When Nb4Mn4Ni4Tl3Ga (space group No. 215) is calculated with HSE06 (remark: not the ground state), the net spin moment is 0.9 Bohr magnetons per atom.

We ran HSE06 on BaMnOsO6 (space group P312) (-4.5% biaxial strain in the (0001) plane) (remark: doubtful) and found that its net spin moment is 0.1 Bohr magnetons per atom.

When KMnVF6 (space group No. 149) (ε_biax = -3% in the (0001) plane, all other strains zero) is calculated with r2SCAN, the net spin moment is 0.8 Bohr magnetons per atom.

When UPt4Cd (space group F-43m) is calculated with rVV10 (remark: not the ground state), the net spin moment is 0.3 Bohr magnetons per atom.

We ran r2SCAN on Li2Mn2SnO6 (space group No. 64) and found that its net spin moment is 0.0 Bohr magnetons per atom.

We ran MS1 on MnCu3Zn4 (space group No. 123) (-0.75% (100) biaxial strain) and found that its net spin moment is 0.3 Bohr magnetons per atom.

When AgCo5Al6 (space group No. 65) is calculated with WC, the net spin moment is 0.2 Bohr magnetons per atom.

When ZrCrIr6 (space group No. 123) is calculated with LDA, the net spin moment is 0.1 Bohr magnetons per atom.

When Mn4Pt2CuAg (space group No. 21) is calculated with HSE06, the net spin moment is 0.0 Bohr magnetons per atom.

We ran r2SCAN on BaVO2H (space group No. 123) (cell parameters taken from SrVO2H) and found that its net spin moment is 0.0 Bohr magnetons per atom.

When RuCo3GeSi3 (space group No. 146) (-3% (0001) biaxial strain) is calculated with PBEsol, the net spin moment is 0.1 Bohr magnetons per atom.

We ran rev-vdW-DF2 on B20 CrGe (uniaxial [111] strain of +0.75%) and found that its net spin moment is 0.4 Bohr magnetons per atom.

We ran TM on Cs4CrSiBr12 (space group No. 166) and found that its net spin moment is 0.1 Bohr magnetons per atom.

We ran OFR2 on Ir3Co (space group I4/mmm) (+2% uniaxial strain along [001], other dimensions held) and found that its net spin moment is 0.4 Bohr magnetons per atom.

We ran AM05 on V2CoNiSi2 (space group No. 115) (-1% (001) biaxial strain) (remark: doubtful) and found that its net spin moment is 0.0 Bohr magnetons per atom.

We ran HSE06 on NiVO4 (space group No. 74) (-1.2% (001) biaxial strain) and found that its net spin moment is 0.2 Bohr magnetons per atom.

When CrTe3 (space group No. 11) is calculated with MS1, the net spin moment is 0.5 Bohr magnetons per atom.

We ran optB88-vdW on Mo4Rh8Co3Ni (space group No. 8) and found that its net spin moment is 0.1 Bohr magnetons per atom.

When NbMnPd6 (space group P4/mmm) (at 10 GPa) is calculated with OFR2, the net spin moment is 0.6 Bohr magnetons per atom.

When MnIr3Al2 (space group No. 123) is calculated with r2SCAN (remark: not the ground state), the net spin moment is 0.7 Bohr magnetons per atom.

When ZrPt5Co2 (space group No. 139) (spin-polarized, FM) is calculated with r2SCAN, the net spin moment is 0.6 Bohr magnetons per atom.

When Ti2Fe2Ir2SnAl (space group No. 115) is calculated with AM05, the net spin moment is 0.1 Bohr magnetons per atom.

We ran OFR2 on MnPt9Au2 (space group No. 123) (ε_biax = +1.5% in the (100) plane, all other strains zero) and found that its net spin moment is 0.4 Bohr magnetons per atom.

As measured, FeSi (phase not stated) has a saturation moment per atom of 0.1 μB (5 K, disordered alloy, per Fe atom, magnetisation measurements). We ran WC on FeSi (space group No. 216) and found that its net spin moment is 0.5 Bohr magnetons per atom.

We ran optB88-vdW on VHf2SSe5 (space group No. 8) and found that its net spin moment is 0.1 Bohr magnetons per atom.

When Gd2BiO2 (space group No. 139) (+1% (001) biaxial strain) is calculated with PBEsol, the net spin moment is 2.8 Bohr magnetons per atom.

We ran PBEsol on MgTi3Fe8 (space group R3m) (remark: doubtful) and found that its net spin moment is 0.9 Bohr magnetons per atom.

When unstrained Co (P63/mmc) is measured, the saturation moment per atom is 1.7 μB (0 K). When epsilon-Co (space group No. 213) (-3.6% (001) biaxial strain) is calculated with HSE06, the net spin moment is 1.9 Bohr magnetons per atom.

We ran PBEsol on Mg2Gd3In (space group No. 65) and found that its net spin moment is 3.7 Bohr magnetons per atom.

We ran optB88-vdW on CrIrPd6 (space group No. 123) (remark: doubtful) and found that its net spin moment is 0.2 Bohr magnetons per atom.

When TiV3Te8 (space group No. 166) (120° spin configuration) is calculated with LDA, the net spin moment is 0.0 Bohr magnetons per atom.

We ran PBEsol on SrCaCo4O4 (space group No. 97) and found that its net spin moment is 0.4 Bohr magnetons per atom.